Formula  Space group  Functional  Result  experiment
Sr2GeS4  No. 4  DFT-PBE  mass per unit volume 3.40 g/cc; E_hull (compound itself excluded from the hull) 14 meV per atom; cohesive energy 4.16 eV/atom  Sr2GeS4 (monoclinic, P21/m): density 3.56 g/cm³ (calculated from X-ray cell)
AlGd2Ge2  No. 127  DFT-r2SCAN  net magnetic moment μ 0.00 μ_B/atom  -